Computed values

OH-terminated β-Ga$_2$O$_3$(010) (5.8 terminal and 5.8 bridging groups per nm²) with 5.8 HCl adsorbed per nm², reaction HCl(g) → HCl(surface, split or whole), 1.37 nm² supercell
functional: rev-vdW-DF2//r2SCAN+rVV10
remark: not checked against measurements; a rebuilt layer, which a real surface needn't reach
mean reaction energy (from zero up to this coverage): -1.10 eV
mean reaction energy (from 4.4 per nm² up to this coverage): -1.15 eV

Ge(100) slab with Br surface coverage of 12.5 atoms per square nanometre, built from the bare p(2×2) surface with buckled dimers, reaction HBr(g) → Br(surface) + 1/2 H2(g), 1.28 nm² supercell
functional: rev-vdW-DF2//r2SCAN+rVV10
remark: r2SCAN+rVV10 missed its lab check on metals; a rebuilt layer, which a real surface needn't reach
mean reaction energy (from zero up to this coverage): -0.87 eV